* HgZn7S6Te2 [P3m1], +3% biaxial strain in the (0001) plane: PBEsol volume 23 Å³/atom
* B3P2Sb [P3m1], -1.5% biaxial strain in the (0001) plane: r2SCAN volume 13 Å³/atom
* monoclinic Au2SnBi2 [P2_1/m, no. 11]: HISS density of states within about 0.4 eV of the Fermi level 0.331 states/eV per atom
* orthorhombic In4BSb5 [Imm2, no. 44], +1% isotropic strain within the (001) plane: HSE06 volume 31 Å³/atom
* cubic Ca2AgAs [Fm-3m, no. 225]: PBEsol lowest optical phonon at the zone centre (negative if imaginary) 75.27 cm⁻¹
* hexagonal HfAlB4 [P6/mmm, no. 191], 2/2 SL: r2SCAN density of states within about 0.4 eV of the Fermi level 0.156 states/eV per atom
* FrCsPb2F6 [Fm-3m], -1.6% biaxial strain in the (111) plane: B3LYP computed smallest direct gap 4.400 eV, energy relative to the unstrained cell 1.950 meV/atom, mean in-plane stress, positive in tension -0.814 GPa
* monoclinic Rb2SnZn2Te4 [C2/m, no. 12]: HSEsol (remark: doubtful) hole mass (harmonic mean over directions) 0.647 m_e
* rhombohedral ordered Ga0.5Al1.5PBi [R3m, no. 160], +1.5% isotropic strain within the (0001) plane: SG4 energy relative to the unstrained cell 3.616 meV/atom, mean in-plane stress, positive in tension 1.504 GPa
* trigonal CsInMo2O8 [P-3m1, no. 164]: HSE06 formation energy -2.0 eV/atom
* orthorhombic Ti5Te [Cmmm, no. 65], at p = 16 GPa: PBEsol volume 15 Å³/atom
* rhombohedral ordered Sc0.25Ga0.25Al0.5N [R3m, no. 160]: AM05 hole mass (harmonic mean over directions) 0.746 m_e